Simulation summary

compound	space group	case	functional	remark	result
Be9C3N2	Pnnm, No. 58	-	r2SCAN	-	K_0 205 GPa
YCu2ScTe4	P2/m, No. 10	-	HSEsol	-	ΔH_f -1.0 eV/atom
NaSr7Ir4Ta4O24	P1, No. 1	-	r2SCAN	-	ΔH_f -2.6 eV/atom
Ni3RhPt2	P2/m, No. 10	-	r2SCAN	-	largest atom-resolved magnetic moment 1.02 μB; magnetic polarization J 0.67 T; magnitude of the spin polarization at the Fermi level 61 %
HfCo15Ga16	Fm-3m	(100) surface	r2SCAN	-	surface energy per unit area 1.9 J m⁻²
KMg2PTe	C2/m, No. 12	-	r2SCAN	-	ΔH_f -1.0 eV/atom
HfNi3	Pm-3m	-	r2SCAN	-	cell volume per atom 13 Å3/atom
Rb2WO(O2)F4	Cmc21, No. 36	-	r2SCAN+rVV10	-	density 4.77 g/cm³; decomposition energy ΔE_d (compound minus competing phases) 82 meV atom⁻¹; atomisation energy per atom 4.77 eV/atom
MgZrCu4	F-43m, No. 216	-	LDA	-	density 7.53 g/cm³; electronic density of states at the Fermi level N(E_F) 0.37 per eV per atom
HgCdSeS	R3m, No. 160	-	r2SCAN+rVV10	-	ΔH_f -0.5 eV/atom
InGeSiAs	I212121	-	an optimally tuned hybrid with spin-orbit coupling	-	computed E_g 0.8 eV
Sc2Zr3CoNi4Sn5	C2, No. 5	-	r2SCAN	-	density 7.16 g/cm³; decomposition energy ΔE_d (compound minus competing phases) 34 meV atom⁻¹; atomisation energy per atom 4.93 eV/atom; electronic density of states at the Fermi level N(E_F) 0.43 per eV per atom
Mg2Cd5Zn2S9	C2	-	r2SCAN+rVV10	-	magnetic moment per atom 0.0 μB per atom
Ruddlesden-Popper SrLa2Al2O7	I4/mmm	-	HSE06	-	computed E_g 4.4 eV
TlSbO2	C2/c	-	r2SCAN	-	density 6.98 g/cm³; decomposition energy ΔE_d (compound minus competing phases) 9 meV atom⁻¹; atomisation energy per atom 3.75 eV/atom
Eu4Te3	R-3m, No. 166	-	r2SCAN+rVV10	-	ΔH_f -1.6 eV/atom
Be4Te3Se	I-42m, No. 121	-	r2SCAN	-	K_0 64 GPa
CsRbBa2Zr2Nb2O12	P-4m2, No. 115	-	DD-RSH-CAM with spin-orbit coupling	-	computed E_g 4.6 eV
La4Pd2ThTe8	I-4, No. 82	-	r2SCAN	-	high-frequency dielectric constant ε_∞ (r2SCAN) 11.70
SrPtSb	P-6m2, No. 187	-	r2SCAN+rVV10	-	density 8.44 g/cm³; decomposition energy ΔE_d (compound minus competing phases) 6 meV atom⁻¹; atomisation energy per atom 4.68 eV/atom; electronic density of states at the Fermi level N(E_F) 0.45 per eV per atom
GeNbVTe4	P21, No. 4	-	r2SCAN+rVV10	-	ΔH_f -0.4 eV/atom
Cu6Zn7Al4Se16	I-43m, No. 217	-	r2SCAN	-	K_0 69 GPa
CaPr5C2Br9	Cm, No. 8	-	r2SCAN	-	density 4.41 g/cm³; decomposition energy ΔE_d (compound minus competing phases) 142 meV atom⁻¹
(201)-oriented LiMgAlNb6O11 surface	P21/m, No. 11	-	r2SCAN	-	surface energy per unit area 1.6 J m⁻²
Tm3Rh2Ge2	Pbcm	(001) surface	r2SCAN	-	surface energy per unit area 1.5 J m⁻²
ScAlF6	R-3, No. 148	-	r2SCAN	-	density 2.98 g/cm³; decomposition energy ΔE_d (compound minus competing phases) -5 meV atom⁻¹; atomisation energy per atom 5.66 eV/atom
TiMoB2	Amm2	-	r2SCAN	-	magnetic moment per atom 0.0 μB per atom
MnSiTe3	R-3, No. 148	-	r2SCAN	-	ΔH_f -0.3 eV/atom
Y16MnGa15O48	Pm, No. 6	-	r2SCANh	the magnetic order is undecided	largest atom-resolved magnetic moment 3.24 μB; magnetic polarization J 0.05 T
(0001)-oriented Mg2IrCu3 surface	R-3m, No. 166	-	r2SCAN	on the Mg side of (0001), C next to Ir and Mg, H to Ir	r2SCAN energy of CH4 fragments coadsorbed on neighboring sites -0.30 eV
ScInSe3	R3m, No. 160	-	HSE06	-	computed minimum direct band gap 2.67 eV
double perovskite Ba2ScNbO6	Fm-3m	(210) surface	r2SCAN	-	surface energy per unit area 1.3 J m⁻²